Within HSE06, BiScSTe2 in #160 is found to have a theoretical band gap of 0.84 eV.
InAlMgO4 in #160 (applied [11-20]–[0001] shear of +3%) was studied in HSE06+D4, where its theoretical band gap equals 4.02 eV.